DFT results

SrEuMg2Bi4 (space group Cmcm) by PBEsol → Hill-averaged shear modulus G<sub>H</sub> 21.87 GPa, modulus of elasticity (Hill average) 54.51 GPa, maximum zone-centre phonon frequency ω<sub>max</sub> of the modelled cell 262.5 cm-1, highest spin magnetic moment among all atomic sites 6.835 μB, energy of mixing ΔE<sub>mix</sub> (reference states: EuMgBi<sub>2</sub> and SrMgBi<sub>2</sub>, both in space group I4/mmm) 5.026 meV/atom, Poisson's ratio (Hill) 0.246
Pb<sub>2</sub>MgS<sub>2</sub>Se (space group I4/mmm, #139), As<sub>Se</sub> defect, 1 out of 5 by LDA → theoretical widest band gap in the vicinity of the Fermi level 0.783 eV, theoretical E<sub>LUMO</sub> − E<sub>HOMO</sub> 0.000 eV
In3Ga2PSb4 (space group R3m) by HSE06 → theoretical band gap E<sub>g</sub> 0.0 eV
AlZnPdBa (space group R3m, #160) by PBEsol → incompressibility 54 GPa